{"formula": "amorphous Si3N4 with 4.3 NH2 and 4.3 NH per nm²", "case": "reaction [C2H3O2]* + MoO2Cl2 → Cl* + [C2H3O2]MoO2Cl at a full inhibitor layer of acetic acid (bound by AcOH + NH2* → C2H3O2* + NH3; 4.3 per nm²), less one molecule per cell,, 1.16 nm² cell", "xc": "HSE06-D3(BJ)//r2SCAN+rVV10", "remark": "not checked against measurements; its edge-sharing tetrahedra may be unusually reactive; one patch of a glass that a learned potential made; the slab has a lower form", "reaction energy from the separated reactants to the adsorbed products [eV]": -0.15, "reaction energy between isolated reactants and isolated products [eV]": 0.23}
{"formula": "hydrogenated amorphous silicon carbide (SiC:H) with 42% H (modelled as Si40C44H60)", "case": "reaction Si-CH3 + HCl → Si-Cl + CH4 of one molecule with one Si-CH3 bond, at one 1.87 Å bond picked for a low transition state, with the attacked Si bonded to 1 H and 3 C, and the leaving C to 3 H and 1 Si at angles of 107°, 112° and 114° to the bond", "xc": "r2SCAN on r2SCAN+rVV10 geometries", "remark": "the same calculation in r2SCAN+rVV10 missed its lab check on reaction energies; the glass is a bond-switching model", "reaction energy (relative to the gas-phase molecule and pristine glass, by-product in the gas phase, negative if exothermic) [eV]": -1.23}
{"formula": "amorphous HfO2 with 6.7 OH per 100 Å² of surface", "case": "reaction AcOH → OAc* + H* (by O-H scission; AcOH = acetic acid), 1.19 nm² surface unit cell", "xc": "r2SCAN+rVV10", "remark": "not checked against measurements; one patch of a glass that a learned potential made; other bonds change too", "reaction energy from the separated reactants to the adsorbed products [eV]": -1.57}
{"formula": "the reaction Ta(NH2)I4* → Ta(NH2)I3* + I* on N-terminated ε-TaN(10-11)", "xc": "optB88-vdW//rev-vdW-DF2", "remark": "this method puts whole depositions too far uphill", "reaction energy at infinite separation of the adsorbed species [eV]": -1.27}
{"formula": "methylated amorphous SiO2 (a model of SiOCH), with 2.8 Si-CH3 and 1.4 OH per nm²", "case": "reaction OH* + Hthd → thd* + H2O (Hthd = 2,2,6,6-tetramethyl-3,5-heptanedione (enol)), 1.45 nm² cell", "xc": "ωB97M-V//r2SCAN+rVV10", "remark": "not checked against measurements; one patch of a glass that a learned potential made; the slab may have a lower form", "reaction energy between isolated reactants and isolated products [eV]": -0.27}
{"formula": "dissociation of adsorbed CH2CCH into adsorbed CHCCH and H on Mo(111)", "xc": "r2SCAN+rVV10//rev-vdW-DF2", "remark": "not checked against measurements", "reaction energy at infinite separation of the adsorbed species [eV]": -0.13}
{"formula": "reaction Ti(N(CH3)2)2* → Ti(CH3NCH2)(N(CH3)2)* + H* on N/Ti-terminated TiN(100)", "xc": "rev-vdW-DF2", "remark": "this method puts whole depositions too far uphill", "reaction energy at infinite separation of the adsorbed species [eV]": 0.64}
{"formula": "reaction tmm* → CH2C(CH)CH2* + H* on Ru(0001)", "case": "tmm: trimethylenemethane", "xc": "rev-vdW-DF2", "remark": "not checked against measurements", "reaction energy at infinite separation of the adsorbed species [eV]": 0.20}
{"formula": "Si(100)-(2×1), with one Cl on each dimer atom", "case": "etch step (*Si)2(*SiCl)Si• + HCl(g) → (*Si)2(*SiCl)SiCl + H(g) (the dangling bond taking Cl from HCl), 1.18 nm² cell", "xc": "RPBE//r2SCAN+rVV10", "remark": "not checked against measurements", "ΔE_rxn with reactants and products at infinite separation [eV]": 0.72}
{"formula": "decomposition of adsorbed IrCl(CO)2 to adsorbed IrCl(CO) and adsorbed CO on Al/Ir-terminated IrAl(110)", "xc": "r2SCAN+rVV10//rev-vdW-DF2", "remark": "this method puts whole depositions too far uphill", "reaction energy at infinite separation of the adsorbed species [eV]": -0.74}
{"formula": "*NH2NH → *NHNH + *H on Rh(111) predosed with fluorine to 11.9 atoms nm⁻²", "case": "1.01 nm² surface supercell", "xc": "RPBE//rev-vdW-DF2", "remark": "not checked against measurements", "reaction energy at infinite separation of the adsorbed species [eV]": 1.41}
{"formula": "reaction Sc(acac)2* → Sc(CH3C(O)CHC(CH2)O)(acac)* + H* on Al/Sc-terminated Al3Sc(111)", "case": "acac: acetylacetonate", "xc": "r2SCAN+rVV10//rev-vdW-DF2", "remark": "this method puts whole depositions too far uphill", "reaction energy at infinite separation of the adsorbed species [eV]": -0.15}
{"formula": "bare Cu(111)", "case": "reaction [C2H3O2]* + Zr(NMe2)4 → NMe2* + [C2H3O2]Zr(NMe2)3* (Zr(NMe2)4 = tetrakis(dimethylamido)zirconium) at a full inhibitor layer of acetic acid (bound by AcOH → C2H3O2* + ½ H2; 6.7 per nm²), less one molecule per cell,, 1.48 nm² cell", "xc": "rev-vdW-DF2//r2SCAN+rVV10", "remark": "not checked against measurements", "reaction energy from the separated reactants to the adsorbed products [eV]": -0.74}
{"formula": "H-passivated Si(001)-(2×1)", "case": "reaction SnCl4(g) + H* → SnCl3* + HCl(g) (exchange with a surface group; the two bonds swap partners) at a surface Ge atom next to Ge, surface cell area 2.36 nm²", "xc": "ωB97M-V//r2SCAN+rVV10", "remark": "not checked against measurements; other bonds change too", "energy of the separated products relative to the separated reactants [eV]": -0.57, "energy change from separated reactants to products still adsorbed on the surface [eV]": -0.84, "product desorption energy [eV]": 0.27}
{"formula": "amorphous silicon oxycarbide with 9% C and no H (modelled as Si42C10O64)", "case": "reaction Si-O + HF → Si-F + H-O of one molecule with one Si-O bond, at one 1.67 Å bond picked for a low transition state, with the attacked Si bonded to 4 O, and the leaving O to 2 Si at an angle of 133° to the bond", "xc": "r2SCAN on r2SCAN+rVV10 geometries", "remark": "the same calculation in r2SCAN+rVV10 missed its lab check on reaction energies; the glass is a bond-switching model", "reaction energy ΔE referenced to the isolated molecule and the bare glass, negative if favorable [eV]": -1.74}
{"formula": "amorphous Al2O3 with 7.2 OH per nm², carrying the product of Mo(cht)(CO)3 → Mo(cht)(CO)2* + CO", "case": "reaction Mo(cht)(CO)2* + H2 → MoH(CO)2(cht·H)*, 1.11 nm² cell", "xc": "rev-vdW-DF2//r2SCAN+rVV10", "remark": "not checked against measurements; one patch of a glass that a learned potential made; the slab has a lower form", "reaction energy from the separated reactants to the adsorbed products [eV]": 0.69}